Simulation summary

1. Mg at the Σ13 (31-40)[0001] symmetric tilt grain boundary in hcp Ru, areal solute density 1/0.83 nm⁻²: DFT-PBEsol (remark: only its sign in r2SCAN was checked against measurements) Rice-Wang change in the work of separation per solute atom (negative if embrittling) (solute at its most stable site on either fracture surface) -1.19 eV
2. Rh at the coincidence-site interface formed by joining Cu(111) to Ru(0001), 0.72 nm² of interface per solute atom, supercell with 13:12 surface cells, rotation angle 16.1°, in-plane strains in Ru of -2.7% and -2.7%: RPBE (remark: the same calculation in r2SCAN missed its lab check; an idealized interface, with no sites tried inside the Ru; the conductor would break within itself first) Rice-Wang change in the work of separation per solute atom (negative if embrittling) (solute on the Cu fracture surface) 0.22 eV
3. Mn substituting for Al at the Σ9 (221)[1-10] symmetric tilt grain boundary in CsCl-type RuAl, areal solute density 1/0.80 nm⁻²: DFT-PBEsol (remark: not checked against measurements; the fracture surfaces are metastable) Rice-Wang change in the work of separation per solute atom (negative if embrittling) (solute at its most stable site on either fracture surface) -0.07 eV
4. Hf at the coincidence interface of Cu(111) with Ta-terminated WC-type TaN(0001), one solute atom per 0.66 nm², matched at 4:3 surface cells, rotated by 30°, TaN strained by -0.6% and -0.6%: DFT-r2SCAN (remark: this method missed its lab check; an idealized interface, with no sites tried inside the TaN; the host has moments that may be an artifact; the conductor would break within itself first) Rice-Wang change in the work of separation per solute atom (negative if embrittling) (solute on the Cu fracture surface) 0.04 eV, change in the work of separation per area (solute on the Cu fracture surface) 0.01 J/m²
5. N impurity at the Sigma 11 (113) symmetric tilt boundary about [1-10] in fcc Ag, areal solute density 1/0.70 nm⁻²: RPBE (remark: only its sign in r2SCAN was checked against measurements) Rice-Wang change in the work of separation per solute atom (negative if embrittling) (solute at its most stable site on either fracture surface) -0.19 eV
6. Ti segregated to the Rh(111)/Ru(0001) coherent interface, 0.75 nm² of interface per solute atom, supercell with 1:1 surface cells, rotation angle 0°, in-plane strains in Ru of -0.6% and -0.6%: RPBE (remark: the same calculation in r2SCAN missed its lab check; an idealized interface, with no sites tried inside the Ru; the conductor would break within itself first) Rice-Wang change in the work of separation per solute atom (negative if embrittling) (solute on the Ru fracture surface) 1.67 eV
7. Co substituting for Si at the (114)[1-10] symmetric tilt grain boundary in C11b WSi2, one solute atom per 0.82 nm²: DFT-r2SCAN (remark: not checked against measurements; may not be fully relaxed; the fracture surfaces are metastable) Rice-Wang change in the work of separation per solute atom (negative if embrittling) (solute left where the cleavage finds it) 1.74 eV, change in the work of separation per area (solute left where the cleavage finds it) 0.34 J/m², free-surface segregation energy from a substitutional site in bulk WSi2 (negative if bound) (solute left where the cleavage finds it) -0.54 eV
8. Ni-doped Rh(111)/bcc Ta(110) coincidence interface, 0.75 nm² of interface per solute atom, supercell with 6:5 surface cells, rotation angle 19.5°, in-plane strains in Ta of -0.4% and -2.4%: DFT-r2SCAN (remark: this method missed its lab check; an idealized interface, with no sites tried inside the Ta; the host has moments that may be an artifact; the conductor would break within itself first) Rice-Wang change in the work of separation per solute atom (negative if embrittling) (solute on the Ta fracture surface) -0.27 eV, change in the work of separation per area (solute on the Ta fracture surface) -0.06 J/m²